Simulation summary

## isolated system of one neutral selenium atom and one neutral mercury atom, lowest-lying state found, measured from the free-atom dissociation limit
scalar-relativistic LDA results
remark: not checked against measurements
interaction energy at a separation of 0.35 Å: 9307.1 eV
interaction energy at a separation of 0.4 Å: 6416.4 eV
interaction energy at a separation of 0.45 Å: 4528.7 eV
interaction energy at a separation of 0.5 Å: 3224.2 eV
interaction energy at a separation of 0.6 Å: 1708.1 eV
interaction energy at a separation of 0.7 Å: 979.2 eV

## isolated system of one neutral beryllium atom and one neutral manganese atom, lowest-lying state found, measured from the free-atom dissociation limit
scalar-relativistic r2SCAN results
remark: not checked against measurements
interaction energy at a separation of 0.1 Å: 7329.2 eV
interaction energy at a separation of 0.125 Å: 5144.0 eV
interaction energy at a separation of 0.15 Å: 3788.3 eV
interaction energy at a separation of 0.2 Å: 2222.6 eV
interaction energy at a separation of 0.25 Å: 1384.6 eV
interaction energy at a separation of 0.3 Å: 904.0 eV

## isolated system of one neutral beryllium atom and one neutral tantalum atom, lowest-lying state found, measured from the free-atom dissociation limit
scalar-relativistic Hartree-Fock results
remark: not checked against measurements; lacks spin-orbit coupling, which matters here
interaction energy at a separation of 2.2 Å: -0.180 eV

## an isolated pair of neutral Ar and V atoms, lowest electronic state found, relative to the separate atoms
scalar-relativistic ωB97M-V results
remark: not checked against measurements
interaction energy at a separation of 1.1 Å: 54.27 eV
interaction energy at a separation of 1.2 Å: 37.09 eV
interaction energy at a separation of 1.3 Å: 25.58 eV
interaction energy at a separation of 1.4 Å: 17.60 eV
interaction energy at a separation of 1.5 Å: 11.97 eV
interaction energy at a separation of 1.6 Å: 8.057 eV

## isolated system of one neutral molybdenum atom and one neutral silver atom, lowest-lying state found, measured from the free-atom dissociation limit
scalar-relativistic PBE0 results
remark: not checked against measurements
interaction energy at a separation of 1.3 Å: 54.89 eV
interaction energy at a separation of 1.4 Å: 36.49 eV
interaction energy at a separation of 1.5 Å: 24.22 eV
interaction energy at a separation of 1.6 Å: 15.86 eV
interaction energy at a separation of 1.8 Å: 6.464 eV
interaction energy at a separation of 2 Å: 2.061 eV

## isolated system of one neutral scandium atom and one neutral selenium atom, lowest-lying state found, measured from the free-atom dissociation limit
scalar-relativistic r2SCAN results
remark: not checked against measurements
interaction energy at a separation of 0.25 Å: 7778.7 eV
interaction energy at a separation of 0.3 Å: 5062.5 eV
interaction energy at a separation of 0.35 Å: 3491.2 eV
interaction energy at a separation of 0.4 Å: 2498.3 eV
interaction energy at a separation of 0.45 Å: 1758.7 eV
interaction energy at a separation of 0.5 Å: 1260.2 eV

## an isolated pair of neutral O and Rb atoms, lowest electronic state found, relative to the separate atoms
scalar-relativistic ωB97M-V results
remark: not checked against measurements
interaction energy at a separation of 0.15 Å: 9846.5 eV
interaction energy at a separation of 0.2 Å: 5728.7 eV
interaction energy at a separation of 0.25 Å: 3690.5 eV
interaction energy at a separation of 0.3 Å: 2442.4 eV
interaction energy at a separation of 0.35 Å: 1665.7 eV
interaction energy at a separation of 0.4 Å: 1171.8 eV

## an isolated pair of neutral F and As atoms, lowest electronic state found, relative to the separate atoms
scalar-relativistic LDA results
remark: not checked against measurements
interaction energy at a separation of 1 Å: 35.59 eV
interaction energy at a separation of 1.1 Å: 17.35 eV
interaction energy at a separation of 1.2 Å: 6.812 eV
interaction energy at a separation of 1.3 Å: 0.800 eV
interaction energy at a separation of 1.4 Å: -2.554 eV
interaction energy at a separation of 1.5 Å: -4.341 eV

## an isolated pair of neutral Ni and Ga atoms, lowest electronic state found, relative to the separate atoms
scalar-relativistic ωB97M-V results
remark: not checked against measurements
interaction energy at a separation of 0.6 Å: 734.8 eV
interaction energy at a separation of 0.7 Å: 434.1 eV
interaction energy at a separation of 0.8 Å: 259.2 eV
interaction energy at a separation of 0.9 Å: 155.9 eV
interaction energy at a separation of 1 Å: 95.26 eV
interaction energy at a separation of 1.1 Å: 57.94 eV

## isolated system of one neutral lutetium atom and one neutral platinum atom, lowest-lying state found, measured from the free-atom dissociation limit
scalar-relativistic r2SCAN results
remark: not checked against measurements; lacks spin-orbit coupling, which matters here
interaction energy at a separation of 1.1 Å: 166.1 eV
interaction energy at a separation of 1.2 Å: 100.8 eV
interaction energy at a separation of 1.3 Å: 60.80 eV
interaction energy at a separation of 1.4 Å: 35.70 eV
interaction energy at a separation of 1.5 Å: 19.88 eV
interaction energy at a separation of 1.6 Å: 9.884 eV

## isolated system of one neutral strontium atom and one neutral barium atom, lowest-lying state found, measured from the free-atom dissociation limit
scalar-relativistic Hartree-Fock results
remark: not checked against measurements
interaction energy at a separation of 2.4 Å: 4.692 eV
interaction energy at a separation of 2.6 Å: 3.003 eV
interaction energy at a separation of 2.8 Å: 2.026 eV
interaction energy at a separation of 3 Å: 1.431 eV
interaction energy at a separation of 3.25 Å: 0.962 eV
interaction energy at a separation of 3.5 Å: 0.514 eV

## isolated system of one neutral carbon atom and one neutral tantalum atom, lowest-lying state found, measured from the free-atom dissociation limit
scalar-relativistic PBE0 results
remark: not checked against measurements
interaction energy at a separation of 0.2 Å: 6992.7 eV
interaction energy at a separation of 0.25 Å: 4250.5 eV
interaction energy at a separation of 0.3 Å: 2767.6 eV
interaction energy at a separation of 0.35 Å: 1868.4 eV
interaction energy at a separation of 0.4 Å: 1292.1 eV
interaction energy at a separation of 0.45 Å: 916.1 eV

## isolated system of one neutral hydrogen atom and one neutral cadmium atom, lowest-lying state found, measured from the free-atom dissociation limit
scalar-relativistic CCSD(T) results
remark: not checked against measurements
interaction energy at a separation of 0.05 Å: 9011.6 eV
interaction energy at a separation of 0.07 Å: 5628.7 eV
interaction energy at a separation of 0.1 Å: 3274.4 eV
interaction energy at a separation of 0.125 Å: 2262.1 eV
interaction energy at a separation of 0.15 Å: 1643.6 eV
interaction energy at a separation of 0.2 Å: 971.8 eV

## isolated system of one neutral nitrogen atom and one neutral tellurium atom, lowest-lying state found, measured from the free-atom dissociation limit
scalar-relativistic ωB97M-V results
remark: not checked against measurements
interaction energy at a separation of 0.45 Å: 1034.3 eV
interaction energy at a separation of 0.5 Å: 768.0 eV
interaction energy at a separation of 0.6 Å: 436.1 eV
interaction energy at a separation of 0.7 Å: 259.9 eV
interaction energy at a separation of 0.8 Å: 162.3 eV
interaction energy at a separation of 0.9 Å: 104.4 eV

## isolated system of one neutral neon atom and one neutral palladium atom, lowest-lying state found, measured from the free-atom dissociation limit
scalar-relativistic MP2 results
remark: not checked against measurements
interaction energy at a separation of 0.25 Å: 5284.3 eV
interaction energy at a separation of 0.3 Å: 3445.6 eV
interaction energy at a separation of 0.35 Å: 2371.3 eV
interaction energy at a separation of 0.4 Å: 1702.5 eV
interaction energy at a separation of 0.45 Å: 1243.8 eV
interaction energy at a separation of 0.5 Å: 908.9 eV

## an isolated pair of neutral Rb and Tc atoms, lowest electronic state found, relative to the separate atoms
scalar-relativistic r2SCAN results
remark: not checked against measurements; r2SCAN's free Tc atom has a configuration that isn't the lowest in CCSD(T)
interaction energy at a separation of 1.6 Å: 14.88 eV
interaction energy at a separation of 1.8 Å: 6.104 eV
interaction energy at a separation of 2 Å: 2.683 eV
interaction energy at a separation of 2.2 Å: 1.171 eV
interaction energy at a separation of 2.4 Å: 0.354 eV
interaction energy at a separation of 2.6 Å: -0.183 eV